{"formula": "TiN", "sg": "Fm-3m", "case": "potassium replacing titanium, element-rich limits at μ_i = μ_i(pure element) or where a vacancy formation energy reaches zero, other compounds neglected", "xc": "RPBE on r²SCAN geometries", "remark": "not checked against measurements", "solution energy of K under Ti-rich conditions, relative to bulk K [eV]": 5.86, "solution energy of K under N-rich conditions, relative to bulk K [eV]": 4.10}
{"formula": "Mg/Ti co-substituted wurtzite AlN with cation-site fractions of 8.33% Mg and 8.33% Ti", "case": "biaxially strained (+1%) (0001) film, single Al40Mg4Ti4N48 SQS, coherent polarization reversal through the layered hexagonal phase", "xc": "LDA", "remark": "the same calculation in r2SCAN+rVV10 missed its lab check; real films switch at far lower fields", "homogeneous-switching coercive field from the path's steepest slope, forward [MV/cm]": 22.8, "intrinsic coercive field from max. dE/dP along the path, backward switching [MV/cm]": 21.6}
{"formula": "otherwise H-passivated Si(001)-(2×1) surface", "case": "band of the O-H stretch of OH bonded to Si (one mode per cell) at the reacting site after the step H2O(g) → OH* + H* (at the two atoms of one dimer (bare Si and bare Ge)), slab model with a cell area of 2.4 nm²", "xc": "r²SCAN+rVV10", "remark": "not checked against measurements; the product may have lower forms", "IR intensity per cell with the field normal to the surface [km/mol]": 7.3}
{"formula": "isolated W adatom on Pd(100)", "xc": "PBEsol", "remark": "the adatom is metastable, as it's lower once it enters or rearranges the surface", "nearest-neighbour distance to Pd at the preferred adsorption site [Å]": 2.34, "Δz from the clean surface's topmost atom, at the most stable binding site [Å]": 0.83, "q_Bader at the most stable adsorption site [e]": 0.99, "abs(m_s) of the adatom from Hirshfeld partitioning, lowest-energy adsorption site [μ_B]": 0.00}
{"formula": "aqueous [La(HSO4)(H2O)7]²⁺", "case": "square antiprismatic, singlet, ligand bound by 1 sulfuryl O, protonated at sulfuryl O; ligand, in any protonation state: sulfate", "xc": "B3LYP-D4/C-PCM with no outer waters", "r(La–O_sulfuryl) [Å]": 2.576, "shortest lanthanum–water bond length [Å]": 2.601, "longest La–OH2 bond length [Å]": 2.738}
{"formula": "V_O near the Al2SiO5/GaN(0001) interface", "case": "2.4 Å into the amorphous Al2SiO5 from interface 1, the Ga face, (0001), of GaN against Al2SiO5, total charge +1, reaction: among the atoms of Si-H-Si, a step that breaks O-Al, O-Si, O-Al and Si-H and forms O-H, Al-O and Si-Si", "xc": "r²SCAN + transition-state theory with a kT/h prefactor", "remark": "one path at one site in one model; a more direct path may be much lower; not checked against measurements", "log10(k_f/s⁻¹) with zero-point energy correction at 125 °C": -21.2, "log10(k_f/s⁻¹) with zero-point energy correction at 400 °C": -7.0}
{"formula": "the reaction SiH2I2* → SiH2I* + I* on Si-terminated tetragonal WSi2(112) precovered with 4.8 CH3 per nm²", "case": "1.24 nm² cell", "xc": "RPBE//rev-vdW-DF2", "remark": "the barrier may be too high, as the path starts above the reactants' lowest state; the surface itself rearranges; the layer rearranges into a higher form than its reference, and a lower one may exist", "saddle-point energy with respect to the gaseous reactant [eV]": 2.42}
{"formula": "amorphous oxide with a metal composition of In:Ga:Zn = 1:1:4", "case": "O atom (bonded to 1 In, 1 Ga and 1 Zn; 3.62 Å from the defect) at an O vacancy holding one H (charge -1; as H on metal; the missing O was bonded to 1 In and 2 Zn; nearest metals Zn at 1.6 Å, Zn at 1.8 Å, In at 1.8 Å, In at 2.8 Å and Zn at 2.8 Å)", "xc": "r2SCAN", "remark": "such values missed their lab check; a learned potential made the glass; metals trap two of the electrons, and in HSE06 such forms are almost never as stable as charge +1; the sign means little, as η is near 1", "C_Q(¹⁷O) [MHz]": 4.52, "asymmetry parameter η of the electric field gradient tensor": 0.95}
{"formula": "NiF2 (110) surface", "case": "reaction Ni* + NH3(g) → Ni(NH3)* at a top Ni atom (originally bonded to 5 F), in-plane supercell area: 1.20 nm2", "xc": "r²SCAN+rVV10", "remark": "not checked against measurements", "ΔE_rxn for the ligand-uptake step [eV]": -1.85}
{"formula": "Mo2C", "sg": "Pbcn", "case": "Zn solute, chemical potentials bounded by the elemental phases or spontaneous vacancy formation, competing compounds not considered", "xc": "optB86b-vdW on r²SCAN geometries", "remark": "not checked against measurements", "activation energy for interstitial diffusion at equilibrium under Mo-rich conditions, referenced to the most stable site [eV]": 4.06, "activation energy for interstitial diffusion at equilibrium under C-rich conditions, referenced to the most stable site [eV]": 4.34}
{"formula": "short-circuited Mo(110)/wurtzite Al0.67Sc0.33N(0001)/Mo(110) capacitor", "case": "8 cation planes thick, ordered alloy with zigzag chains of the rarer cation, bcc Mo strained to fit the film, abrupt single-domain model, with 1 N removed and 1 O added for each outermost cation at its top interface, polarized toward the top interface", "xc": "PBEsol with a finer k-mesh on r²SCAN+rVV10 geometries", "remark": "not checked against measurements; includes any change in the interface's reconstruction", "change in total energy upon N replacement at the stoichiometric interface, relative to N2 and O2 at 0 K, uncorrected [eV per N replaced]": -2.69}
{"formula": "In2O3 in the amorphous state", "case": "O atom (neighbours In at 2.13 Å (which has 5 O), In at 2.16 Å (5 O), In at 2.18 Å (6 O), In at 2.28 Å (5 O); 2.53 Å from the defect) at an O vacancy holding one H (charge +1; as H on metal; the missing O was bonded to 4 In; nearest metals In at 2.0 Å, In at 2.1 Å, In at 2.2 Å, In at 2.9 Å and In at 3.5 Å)", "xc": "LAK ΔSCF on r²SCAN geometries", "remark": "not checked against measurements; a learned potential made the glass; without the cell's charged background, about 0.2 eV higher per unit of positive charge", "O 1s binding energy relative to the average for oxygen in the defect-free film [eV]": 0.32}